First-principles data

Within DFT-HSE06, Na$_7$U$_5$Si$_4$O$_{24}$ (space group P$\bar{1}$) is found to have a calculated band gap of 2.4 eV.